Relaxed structures from a DFT study of N on O's site next to Sc on Mg's site in MgO (Fm-3m)

They can include metastable forms and reference structures, such as a clean host or a free molecule. Learned potentials proposed many of the starting structures, and made any amorphous part.

A periodic cell (Mg79NO79Sc, charge +2, net moment 2 μB), relaxed in HSE06:
160
Lattice="4.2019 8.4039 -8.4039 8.4039 8.4039 4.2019 8.4039 -8.4039 4.2019" pbc="T T T"
Mg 4.196 6.269 -6.27
O 6.296 6.338 -6.339
O 8.397 8.405 -6.3
Mg 6.339 8.404 -6.148
O 8.397 2.102 -4.202
Mg 10.45 2.152 -4.203
O 2.102 4.199 -4.199
Mg 4.201 4.197 -4.196
O 6.297 4.209 -4.207
Mg 8.394 4.211 -4.202
O 10.506 4.203 -4.205
Mg 12.594 4.244 -4.203
O 4.206 6.308 -4.206
Mg 6.304 6.292 -4.173
O 8.394 6.306 -4.207
Mg 10.502 6.308 -4.204
O 6.297 8.404 -4.172
Mg 8.422 8.404 -4.18
O 10.502 8.404 -4.204
O 8.394 10.503 -4.207
Mg 10.502 10.501 -4.204
O 10.506 12.606 -4.205
Mg 12.594 12.565 -4.203
O 8.4 0.001 -2.104
Mg 10.451 0.001 -2.054
O 12.62 0.001 -2.12
O 2.095 2.068 -2.066
Mg 4.213 2.105 -2.102
O 6.299 2.102 -2.099
Mg 8.394 2.107 -2.098
O 10.511 2.094 -2.111
Mg 12.6 2.136 -2.068
O 14.7 2.067 -2.137
O 4.195 4.201 -2.098
Mg 6.303 4.202 -2.098
O 8.404 4.202 -2.103
Mg 10.5 4.209 -2.101
O 12.609 4.199 -2.107
Mg 14.707 4.233 -2.09
O 16.801 4.201 -2.103
O 6.302 6.301 -2.095
Mg 8.403 6.3 -2.104
O 10.503 6.3 -2.108
Mg 12.604 6.31 -2.105
O 14.703 6.308 -2.097
Mg 16.796 6.304 -2.104
O 8.403 8.404 -2.103
Mg 10.509 8.404 -2.115
O 12.605 8.404 -2.104
Mg 14.702 8.405 -2.106
O 16.803 8.404 -2.098
Mg 8.403 10.508 -2.104
O 10.503 10.509 -2.108
Mg 12.604 10.499 -2.105
O 14.703 10.501 -2.097
Mg 16.796 10.505 -2.104
Mg 10.5 12.6 -2.101
O 12.609 12.609 -2.107
Mg 14.707 12.576 -2.09
O 16.801 12.608 -2.103
Mg 6.316 -2.11 0.001
O 8.408 -2.102 -0.002
Mg 10.5 -2.102 0.005
N 2.153 0 0
Mg 4.298 0.001 0.003
O 6.315 0.001 0
Mg 8.399 0.001 0.009
O 10.509 0.001 -0.003
Mg 12.593 0.001 0.038
O 4.195 2.105 0.001
Mg 6.316 2.111 0.001
O 8.408 2.103 -0.002
Mg 10.5 2.103 0.005
O 12.61 2.097 -0.004
Mg 14.707 2.113 0.029
Mg 2.136 2.259 0
Mg 4.221 4.228 0.001
O 6.306 4.206 0.004
Mg 8.404 4.197 -0.006
O 10.506 4.207 0.003
Mg 12.605 4.208 0.006
O 14.701 4.196 -0.005
Mg 16.798 4.194 0
Mg 6.302 6.301 -0.005
O 8.411 6.308 0.004
Mg 10.509 6.292 -0.03
O 12.597 6.305 0.003
Mg 14.701 6.304 0.001
O 16.801 6.303 0
Mg 18.854 6.253 -0.001
Mg 8.396 8.404 -0.038
O 10.502 8.404 -0.031
Mg 12.624 8.404 -0.025
O 14.701 8.404 0.002
Mg 16.773 8.404 -0.002
O 18.89 8.404 0
Sc 20.915 8.404 -0.002
Mg 10.509 10.517 -0.03
O 12.597 10.504 0.003
Mg 14.701 10.505 0.001
Mg 10.539 8.404 1.945
Mg 6.3 -4.194 2.097
O 8.41 -4.204 2.106
Mg 10.508 -4.171 2.09
Mg 4.214 -2.103 2.103
O 6.302 -2.1 2.098
Mg 8.404 -2.093 2.1
O 10.506 -2.095 2.097
Mg 12.605 -2.098 2.107
Mg 6.317 0.001 2.111
O 8.405 0.001 2.099
Mg 10.5 0.001 2.105
O 12.604 0.001 2.106
Mg 14.704 0.001 2.111
Mg 4.214 2.104 2.103
O 6.302 2.101 2.098
Mg 8.404 2.094 2.1
O 10.506 2.097 2.097
Mg 12.605 2.099 2.107
O 14.706 2.104 2.107
Mg 6.3 4.195 2.097
O 8.41 4.205 2.106
Mg 10.508 4.172 2.09
O 12.599 4.204 2.104
Mg 14.706 4.203 2.104
O 16.808 4.203 2.099
O 6.309 6.312 2.111
Mg 8.399 6.268 2.067
O 10.499 6.337 2.136
Mg 12.617 6.301 2.1
O 14.703 6.303 2.103
Mg 16.798 6.298 2.104
O 18.915 6.311 2.091
O 8.417 8.404 2.117
O 12.597 8.404 2.102
Mg 14.715 8.405 2.095
O 8.417 -6.319 4.201
O 10.501 -4.169 4.202
O 8.4 -2.095 4.2
Mg 10.503 -2.083 4.201
O 12.609 -2.095 4.206
Mg 8.403 0.001 4.201
O 10.504 0.001 4.202
Mg 12.595 0.001 4.195
O 14.713 0.001 4.204
O 8.4 2.096 4.2
Mg 10.503 2.085 4.201
O 12.609 2.096 4.206
Mg 14.706 2.104 4.197
O 16.815 2.097 4.206
O 10.501 4.17 4.202
Mg 12.625 4.177 4.203
O 14.71 4.2 4.206
Mg 16.808 4.208 4.196
Mg 10.539 6.146 4.202
O 8.417 6.32 4.201
O 12.599 6.3 4.203
Mg 14.653 0.001 6.254
O 14.713 2.093 6.313
Mg 16.803 2.137 6.269

A periodic cell (Mg79NO79Sc, charge +1, net moment 1 μB), relaxed in HSE06:
160
Lattice="4.2019 8.4039 -8.4039 8.4039 8.4039 4.2019 8.4039 -8.4039 4.2019" pbc="T T T"
O 8.407 4.197 -6.3
Mg 4.197 6.265 -6.265
O 6.3 6.278 -6.278
Mg 8.418 6.295 -6.293
O 8.417 8.398 -6.287
Mg 6.343 8.361 -6.235
O 8.402 2.101 -4.202
Mg 10.464 2.139 -4.203
Mg 4.202 4.197 -4.197
O 6.302 4.197 -4.195
Mg 8.399 4.207 -4.198
O 10.506 4.203 -4.201
O 4.199 6.305 -4.199
Mg 6.306 6.288 -4.184
O 8.406 6.301 -4.197
Mg 10.506 6.307 -4.199
O 6.299 8.399 -4.195
Mg 8.416 8.402 -4.191
O 10.508 8.404 -4.198
O 8.397 10.502 -4.207
Mg 10.503 10.501 -4.204
O 10.502 12.604 -4.205
Mg 12.601 12.581 -4.2
O 12.595 14.708 -4.198
Mg 6.305 0.001 -2.103
O 8.401 0.001 -2.102
Mg 10.463 0 -2.065
O 12.595 -0.005 -2.104
O 2.097 2.127 -2.126
Mg 4.216 2.11 -2.109
O 6.307 2.103 -2.101
Mg 8.398 2.106 -2.097
O 10.509 2.098 -2.105
Mg 12.607 2.129 -2.074
O 14.701 2.066 -2.137
O 4.203 4.207 -2.102
Mg 6.306 4.202 -2.098
O 8.408 4.203 -2.098
Mg 10.503 4.209 -2.097
O 12.608 4.199 -2.104
Mg 14.708 4.209 -2.104
O 6.305 6.303 -2.097
Mg 8.407 6.302 -2.101
O 10.507 6.304 -2.099
Mg 12.606 6.307 -2.101
O 14.704 6.303 -2.102
Mg 6.302 8.403 -2.1
O 8.404 8.404 -2.102
Mg 10.509 8.406 -2.105
O 12.607 8.405 -2.101
Mg 14.704 8.404 -2.105
Mg 8.401 10.507 -2.106
O 10.502 10.507 -2.105
Mg 12.606 10.502 -2.103
O 14.707 10.503 -2.1
Mg 10.498 12.602 -2.102
O 12.603 12.603 -2.103
Mg 14.71 12.589 -2.086
Mg 6.307 -2.104 0.001
O 8.403 -2.099 -0.002
Mg 10.498 -2.101 0.004
N 2.113 0 0
Mg 4.241 0.002 0.003
O 6.307 0.001 0.001
Mg 8.396 0.001 0.008
O 10.504 0.001 0.001
Mg 12.6 -0.002 0.023
O 4.215 2.118 -0.006
Mg 6.309 2.106 0
O 8.407 2.103 0
Mg 10.502 2.105 0.007
O 12.607 2.098 -0.004
Mg 14.708 2.098 0.006
Mg 2.141 2.172 -0.043
Mg 4.214 4.214 -0.002
O 6.31 4.208 0.003
Mg 8.406 4.2 -0.002
O 10.507 4.21 0.008
Mg 12.606 4.208 0.006
O 14.702 4.194 -0.009
Mg 16.798 4.193 -0.004
Mg 6.302 6.302 -0.004
O 8.41 6.309 0.005
Mg 10.51 6.307 -0.006
O 12.602 6.305 0.003
Mg 14.702 6.301 -0.001
O 16.802 6.302 -0.002
Mg 18.866 6.266 -0.001
Mg 8.401 8.407 -0.024
O 10.503 8.41 -0.007
Mg 12.618 8.407 -0.011
O 14.708 8.404 -0.003
Mg 16.783 8.404 -0.002
O 18.893 8.404 -0.001
Sc 20.985 8.403 -0.001
Mg 10.508 10.521 -0.018
O 12.607 10.507 -0.004
Mg 14.706 10.505 0.001
Mg 10.542 8.448 2.032
Mg 6.301 -4.196 2.098
O 8.402 -4.198 2.1
Mg 10.508 -4.183 2.086
O 6.307 -2.102 2.103
Mg 8.402 -2.096 2.101
O 10.504 -2.098 2.099
Mg 12.605 -2.1 2.104
Mg 6.309 -0.001 2.108
O 8.404 0.001 2.102
Mg 10.5 0.001 2.104
O 12.604 0 2.102
Mg 4.207 2.096 2.096
O 6.305 2.102 2.1
Mg 8.404 2.098 2.101
O 10.506 2.102 2.101
Mg 12.605 2.101 2.103
O 14.704 2.1 2.098
Mg 6.3 4.196 2.098
O 8.409 4.206 2.106
Mg 10.509 4.195 2.105
O 12.602 4.205 2.102
Mg 14.704 4.202 2.099
O 16.805 4.202 2.095
O 6.305 6.308 2.106
Mg 8.405 6.276 2.074
O 10.501 6.338 2.137
Mg 12.611 6.309 2.107
O 14.706 6.302 2.099
Mg 16.798 6.3 2.102
O 18.908 6.308 2.095
O 8.393 8.409 2.101
O 12.617 8.411 2.088
O 8.395 -6.305 4.197
Mg 8.399 -4.177 4.2
O 10.502 -4.193 4.197
O 8.404 -2.099 4.203
Mg 10.504 -2.095 4.2
O 12.607 -2.098 4.203
Mg 8.404 0.001 4.203
O 10.504 0.001 4.201
Mg 12.597 0 4.194
O 14.707 0 4.199
O 8.404 2.1 4.201
Mg 10.505 2.096 4.203
O 12.607 2.099 4.202
Mg 14.703 2.104 4.193
O 16.806 2.101 4.196
O 10.503 4.194 4.207
Mg 12.618 4.191 4.203
O 14.71 4.198 4.201
Mg 16.805 4.21 4.192
O 18.907 4.21 4.193
Mg 10.542 6.232 4.245
O 12.617 6.29 4.209
O 12.601 -4.204 6.301
Mg 12.597 -2.103 6.299
O 12.603 0 6.302
Mg 14.665 0.002 6.265
Mg 12.599 2.103 6.299
O 14.709 2.097 6.306
Mg 16.803 2.14 6.263

A periodic cell (Mg79NO79Sc), relaxed in HSE06:
160
Lattice="4.2019 8.4039 -8.4039 8.4039 8.4039 4.2019 8.4039 -8.4039 4.2019" pbc="T T T"
Mg 4.205 6.275 -6.275
O 6.301 6.278 -6.277
Mg 6.34 8.404 -6.306
O 8.43 8.404 -6.276
O 8.401 2.103 -4.203
Mg 10.478 2.12 -4.203
O 12.576 2.123 -4.203
Mg 4.202 4.198 -4.197
O 6.302 4.198 -4.197
Mg 8.399 4.207 -4.202
O 10.501 4.206 -4.201
O 4.198 6.303 -4.198
Mg 6.306 6.301 -4.2
O 8.406 6.302 -4.197
Mg 10.504 6.306 -4.201
O 6.301 8.404 -4.202
Mg 8.409 8.404 -4.198
O 10.511 8.404 -4.195
Mg 12.605 8.404 -4.201
O 8.406 10.507 -4.197
Mg 10.504 10.503 -4.201
O 10.501 12.603 -4.201
O 12.576 14.686 -4.203
Mg 6.3 0.001 -2.1
O 8.399 0.001 -2.1
Mg 10.477 0.001 -2.083
O 12.576 0.001 -2.08
O 2.1 2.128 -2.127
Mg 4.205 2.102 -2.102
O 6.307 2.104 -2.103
Mg 8.398 2.103 -2.1
O 10.502 2.101 -2.102
Mg 12.608 2.13 -2.073
O 14.705 2.127 -2.075
O 4.204 4.207 -2.103
Mg 6.302 4.202 -2.101
O 8.404 4.202 -2.102
Mg 10.502 4.206 -2.1
O 12.603 4.206 -2.1
Mg 14.71 4.204 -2.099
O 6.302 6.305 -2.102
Mg 8.404 6.303 -2.103
O 10.505 6.304 -2.1
Mg 12.606 6.305 -2.1
O 14.707 6.303 -2.103
Mg 6.302 8.404 -2.105
O 8.404 8.404 -2.101
Mg 10.508 8.404 -2.1
O 12.608 8.404 -2.101
Mg 14.706 8.404 -2.104
Mg 8.404 10.506 -2.103
O 10.505 10.505 -2.1
Mg 12.606 10.504 -2.1
O 14.707 10.505 -2.103
Mg 10.502 12.603 -2.1
O 12.603 12.602 -2.1
Mg 14.71 12.604 -2.099
O 10.504 -4.195 -0.006
Mg 6.301 -2.1 0.001
O 8.402 -2.099 0
Mg 10.5 -2.101 0.003
Sc 0.084 0 -0.001
N 2.083 0.001 0
Mg 4.181 0.001 0.001
O 6.302 0.001 0.002
Mg 8.395 0.001 0.005
O 10.498 0.001 0.004
Mg 12.604 0.001 0.011
Mg 2.138 2.098 0
O 4.228 2.127 0
Mg 6.301 2.101 0.001
O 8.402 2.101 0
Mg 10.5 2.102 0.003
O 12.601 2.102 0.004
Mg 14.709 2.104 0.002
Mg 4.207 4.205 -0.001
O 6.309 4.208 -0.001
Mg 8.403 4.198 -0.006
O 10.504 4.196 -0.006
Mg 12.606 4.207 0.005
O 14.706 4.207 0.005
Mg 16.803 4.198 0
Mg 6.301 6.302 -0.006
O 8.402 6.303 -0.006
Mg 10.509 6.301 -0.003
O 12.609 6.302 -0.005
Mg 14.705 6.303 0
O 16.804 6.303 -0.001
Mg 18.882 6.285 -0.001
Mg 8.405 8.404 -0.013
O 10.504 8.404 0
Mg 12.612 8.404 -0.003
O 14.712 8.404 -0.007
Mg 16.794 8.404 -0.002
O 18.884 8.404 -0.002
Mg 10.509 10.508 -0.003
O 12.609 10.507 -0.005
Mg 14.705 10.506 0
O 4.205 -4.206 2.103
Mg 6.3 -4.197 2.099
O 8.401 -4.197 2.099
Mg 10.508 -4.199 2.098
Mg 4.205 -2.101 2.103
O 6.307 -2.103 2.105
Mg 8.401 -2.099 2.101
O 10.503 -2.1 2.101
Mg 12.605 -2.101 2.101
Mg 6.301 0.001 2.103
O 8.403 0.001 2.103
Mg 10.5 0.001 2.102
O 12.603 0.001 2.1
Mg 4.205 2.102 2.103
O 6.307 2.104 2.105
Mg 8.401 2.1 2.101
O 10.503 2.101 2.101
Mg 12.605 2.103 2.101
O 14.706 2.1 2.1
Mg 6.3 4.199 2.099
O 8.401 4.198 2.099
Mg 10.508 4.2 2.098
O 12.608 4.198 2.099
Mg 14.706 4.203 2.101
O 16.808 4.203 2.1
O 6.302 6.304 2.099
Mg 8.407 6.275 2.072
O 10.504 6.278 2.075
Mg 12.609 6.303 2.1
O 14.711 6.301 2.099
Mg 16.801 6.302 2.102
O 18.906 6.304 2.1
O 8.375 8.404 2.078
Mg 10.542 8.404 2.104
O 12.632 8.404 2.075
Mg 8.404 -4.19 4.202
O 10.503 -4.201 4.202
O 8.404 -2.1 4.203
Mg 10.504 -2.101 4.201
O 12.605 -2.099 4.2
O 10.504 0.001 4.201
Mg 12.6 0.001 4.195
O 14.702 0.001 4.195
O 8.404 2.101 4.203
Mg 10.504 2.103 4.201
O 12.605 2.1 4.2
Mg 14.705 2.103 4.196
O 16.806 2.102 4.196
Mg 8.404 4.191 4.202
O 10.503 4.203 4.202
Mg 12.611 4.2 4.201
O 14.712 4.197 4.201
Mg 16.807 4.207 4.196
Mg 10.542 6.307 4.202
O 12.632 6.278 4.202
O 12.608 -4.197 6.305
Mg 12.601 -2.103 6.299
O 12.602 0.001 6.298
Mg 14.681 0.001 6.283
Mg 12.601 2.104 6.299
O 14.706 2.101 6.301
Mg 16.811 2.13 6.274

A periodic cell (Mg79NO79Sc, charge +2, net moment 2 μB), relaxed in DD-r2SCAN (33.3% exact exchange):
160
Lattice="4.1658 8.3316 -8.3316 8.3316 8.3316 4.1658 8.3316 -8.3316 4.1658" pbc="T T T"
O 6.244 6.284 -6.284
O 8.327 4.167 -6.25
Mg 4.163 6.213 -6.214
O 8.326 8.332 -6.246
Mg 6.286 8.332 -6.083
O 8.326 2.084 -4.165
Mg 10.36 2.135 -4.166
O 2.086 4.163 -4.163
Mg 4.167 4.16 -4.159
O 6.245 4.171 -4.169
Mg 8.323 4.175 -4.165
O 10.417 4.168 -4.168
Mg 12.487 4.208 -4.166
O 4.172 6.253 -4.168
O 8.324 6.251 -4.17
Mg 10.414 6.254 -4.167
O 10.414 8.332 -4.167
O 8.324 10.412 -4.17
Mg 10.414 10.409 -4.167
O 10.417 12.496 -4.168
Mg 12.487 12.456 -4.166
Mg 6.251 6.236 -4.137
O 6.245 8.332 -4.131
Mg 8.352 8.332 -4.143
O 8.329 0 -2.085
O 12.515 0 -2.097
O 14.576 2.048 -2.119
Mg 4.179 2.086 -2.083
O 6.247 2.083 -2.08
Mg 8.323 2.088 -2.079
O 10.423 2.075 -2.093
O 4.161 4.164 -2.078
Mg 6.25 4.165 -2.08
O 8.334 4.165 -2.084
Mg 10.411 4.172 -2.082
O 12.502 4.164 -2.088
Mg 14.583 4.195 -2.07
O 16.659 4.165 -2.084
O 6.25 6.246 -2.076
Mg 8.333 6.246 -2.085
O 10.415 6.245 -2.089
Mg 16.653 6.249 -2.085
Mg 12.498 6.256 -2.086
O 14.578 6.253 -2.078
O 8.333 8.332 -2.084
Mg 10.421 8.332 -2.097
O 12.499 8.332 -2.086
Mg 14.578 8.332 -2.087
O 16.66 8.332 -2.08
Mg 8.333 10.417 -2.085
O 10.415 10.418 -2.089
Mg 12.498 10.408 -2.086
O 14.578 10.41 -2.078
Mg 16.653 10.414 -2.085
Mg 10.411 12.491 -2.082
O 12.502 12.5 -2.087
Mg 14.583 12.468 -2.07
Mg 10.361 0 -2.033
O 2.079 2.048 -2.046
Mg 12.495 2.119 -2.048
Mg 6.265 -2.093 0.002
O 8.338 -2.084 -0.002
Mg 10.412 -2.084 0.006
N 2.143 0 0.001
Mg 4.275 0 0.004
O 6.267 0 0.001
Mg 8.329 0 0.01
O 10.42 0 -0.002
Mg 12.486 0 0.04
O 4.16 2.086 0.002
Mg 6.265 2.093 0.002
O 8.338 2.084 -0.002
Mg 10.412 2.085 0.006
O 12.503 2.079 -0.002
Mg 14.583 2.095 0.029
Mg 2.12 2.25 0.001
Mg 4.188 4.192 0.001
O 6.254 4.169 0.004
Mg 8.334 4.16 -0.006
O 10.418 4.169 0.003
Mg 12.499 4.172 0.007
O 14.577 4.16 -0.004
Mg 16.655 4.157 0.001
Mg 6.25 6.246 -0.005
Mg 10.42 6.236 -0.028
Mg 14.576 6.248 0.002
O 16.657 6.247 0.001
Mg 18.692 6.197 0
O 8.341 6.253 0.004
O 12.491 6.25 0.004
Mg 8.325 8.332 -0.038
O 10.414 8.332 -0.034
Mg 12.518 8.332 -0.024
O 14.577 8.332 0.003
Mg 16.629 8.332 -0.001
O 18.722 8.332 0
Sc 20.728 8.332 -0.001
Mg 10.42 10.427 -0.028
O 12.491 10.413 0.004
Mg 14.576 10.415 0.002
Mg 10.451 8.332 1.919
Mg 8.33 6.212 2.049
Mg 6.248 -4.158 2.08
O 8.339 -4.168 2.088
Mg 10.42 -4.136 2.072
Mg 4.179 -2.085 2.085
O 6.25 -2.082 2.08
Mg 8.334 -2.076 2.082
O 10.418 -2.078 2.08
Mg 12.498 -2.08 2.09
Mg 6.265 0 2.095
O 8.334 0 2.082
Mg 10.411 0 2.088
O 12.498 0 2.089
Mg 14.58 0 2.094
Mg 4.179 2.085 2.085
O 6.25 2.082 2.08
Mg 8.334 2.076 2.082
O 10.418 2.078 2.08
Mg 12.498 2.081 2.09
O 14.582 2.086 2.09
Mg 10.42 4.136 2.072
Mg 6.248 4.158 2.08
O 8.339 4.168 2.088
O 12.493 4.168 2.087
Mg 14.582 4.167 2.086
O 16.665 4.166 2.081
Mg 12.51 6.246 2.083
O 14.579 6.249 2.086
Mg 16.655 6.244 2.086
O 6.257 6.257 2.094
O 10.411 6.283 2.12
O 18.755 6.257 2.073
O 8.349 8.332 2.096
O 12.49 8.332 2.085
Mg 14.59 8.332 2.077
O 8.349 -6.262 4.166
O 10.413 -4.129 4.167
O 8.33 -2.077 4.164
Mg 10.415 -2.065 4.166
O 12.503 -2.077 4.17
Mg 8.333 0 4.166
O 10.415 0 4.166
Mg 12.489 0 4.159
O 14.588 0 4.168
O 8.33 2.077 4.164
Mg 10.415 2.065 4.166
O 12.503 2.077 4.17
Mg 14.582 2.086 4.161
O 16.672 2.078 4.17
O 10.413 4.129 4.167
Mg 12.519 4.14 4.167
O 14.586 4.163 4.17
Mg 16.665 4.171 4.16
Mg 10.451 6.082 4.167
O 12.492 6.246 4.167
O 8.348 6.262 4.166
Mg 14.527 0 6.198
Mg 16.662 2.119 6.215
O 14.589 2.074 6.26

A periodic cell (Mg79NO79Sc, charge +1, net moment 1 μB), relaxed in DD-r2SCAN (33.3% exact exchange):
160
Lattice="4.1658 8.3316 -8.3316 8.3316 8.3316 4.1658 8.3316 -8.3316 4.1658" pbc="T T T"
O 8.334 4.161 -6.245
Mg 4.161 6.21 -6.21
O 6.246 6.224 -6.223
Mg 8.346 6.241 -6.239
Mg 6.289 8.29 -6.176
O 8.346 8.325 -6.233
O 8.329 2.082 -4.165
Mg 10.373 2.122 -4.166
Mg 4.166 4.16 -4.16
O 6.248 4.16 -4.158
Mg 8.327 4.171 -4.162
O 10.416 4.168 -4.164
O 4.163 6.249 -4.162
O 8.334 6.247 -4.16
Mg 10.416 6.252 -4.163
O 12.498 6.251 -4.164
O 6.246 8.326 -4.157
Mg 8.345 8.329 -4.154
O 10.418 8.331 -4.161
O 8.326 10.411 -4.17
Mg 10.413 10.41 -4.167
O 10.412 12.494 -4.168
Mg 12.493 12.472 -4.164
O 12.487 14.576 -4.161
Mg 6.252 6.234 -4.147
Mg 6.252 0.001 -2.085
O 8.328 0 -2.083
O 12.487 -0.005 -2.08
O 14.575 2.049 -2.117
O 2.08 2.108 -2.107
Mg 4.181 2.091 -2.09
O 6.254 2.084 -2.082
Mg 8.326 2.087 -2.079
O 10.419 2.079 -2.086
Mg 12.499 2.111 -2.054
O 4.168 4.17 -2.083
Mg 6.252 4.165 -2.079
O 8.336 4.166 -2.08
Mg 10.413 4.173 -2.078
O 12.5 4.163 -2.085
Mg 14.582 4.172 -2.085
O 6.251 6.248 -2.078
Mg 8.335 6.248 -2.082
O 10.417 6.249 -2.08
O 14.578 6.248 -2.083
Mg 12.498 6.252 -2.082
Mg 6.248 8.33 -2.081
O 8.332 8.332 -2.083
Mg 10.419 8.333 -2.087
O 12.499 8.332 -2.083
Mg 14.578 8.331 -2.086
Mg 8.33 10.416 -2.088
O 10.413 10.416 -2.087
Mg 12.498 10.411 -2.084
O 14.581 10.412 -2.081
Mg 10.409 12.492 -2.083
O 12.495 12.494 -2.084
Mg 14.584 12.479 -2.067
Mg 10.372 -0.001 -2.044
Mg 6.254 -2.088 0.002
O 8.332 -2.082 -0.002
Mg 10.409 -2.084 0.005
N 2.1 0 0.001
Mg 4.212 0.001 0.003
O 6.255 0 0.002
Mg 8.324 0 0.009
O 10.413 0.001 0.002
Mg 12.492 -0.002 0.024
O 4.18 2.099 -0.005
Mg 6.256 2.088 0.001
O 8.335 2.084 0.001
Mg 10.412 2.086 0.007
O 12.499 2.08 -0.002
Mg 14.582 2.08 0.006
Mg 2.124 2.157 -0.041
Mg 4.179 4.178 -0.002
O 6.256 4.171 0.003
Mg 8.334 4.163 -0.002
O 10.417 4.172 0.008
Mg 12.498 4.172 0.007
O 14.576 4.157 -0.008
Mg 16.654 4.156 -0.003
Mg 6.249 6.247 -0.004
O 12.494 6.25 0.004
Mg 14.576 6.246 0
O 16.657 6.246 -0.001
Mg 18.703 6.209 0
O 8.338 6.253 0.004
Mg 10.42 6.252 -0.005
Mg 8.329 8.334 -0.024
O 10.414 8.338 -0.008
Mg 12.51 8.334 -0.011
O 14.582 8.331 -0.003
Mg 16.639 8.331 -0.001
O 18.726 8.331 0
Sc 20.8 8.33 -0.001
Mg 10.418 10.43 -0.018
O 12.498 10.416 -0.003
Mg 14.58 10.414 0.002
Mg 10.453 8.374 2.011
Mg 6.247 -4.16 2.08
O 8.331 -4.162 2.083
Mg 10.418 -4.147 2.068
O 6.253 -2.085 2.086
Mg 8.331 -2.078 2.083
O 10.414 -2.08 2.082
Mg 12.497 -2.083 2.086
Mg 6.256 -0.001 2.091
O 8.332 0 2.084
Mg 10.41 0.001 2.086
O 12.496 0 2.085
Mg 4.171 2.077 2.079
O 6.251 2.083 2.083
Mg 8.333 2.08 2.084
O 10.416 2.083 2.084
Mg 12.497 2.083 2.085
O 14.578 2.082 2.081
O 4.162 4.163 2.081
Mg 6.246 4.159 2.08
O 8.337 4.169 2.088
Mg 10.419 4.159 2.087
O 12.494 4.168 2.085
Mg 14.578 4.165 2.081
O 16.661 4.166 2.078
Mg 8.334 6.22 2.055
O 14.58 6.247 2.082
Mg 16.653 6.245 2.085
O 6.252 6.254 2.089
O 10.411 6.283 2.118
Mg 12.503 6.254 2.089
O 18.746 6.253 2.077
O 8.321 8.337 2.079
O 12.51 8.338 2.071
O 8.323 -6.247 4.161
O 10.413 -4.156 4.161
Mg 8.327 -4.141 4.164
Mg 10.414 -2.077 4.165
O 12.499 -2.081 4.168
Mg 8.332 0 4.167
O 10.414 0 4.166
Mg 12.489 0 4.158
O 14.581 0 4.163
O 8.332 2.081 4.166
Mg 10.415 2.077 4.167
O 12.499 2.081 4.166
Mg 14.577 2.086 4.157
O 16.662 2.083 4.16
O 10.413 4.156 4.172
Mg 12.51 4.154 4.168
O 14.584 4.162 4.166
Mg 16.661 4.173 4.157
O 18.745 4.173 4.158
Mg 10.453 6.175 4.208
O 12.51 6.235 4.173
Mg 12.488 -2.086 6.245
O 12.494 -0.001 6.248
Mg 14.538 0.001 6.209
Mg 12.491 2.084 6.246
Mg 16.66 2.122 6.209
O 14.583 2.079 6.252
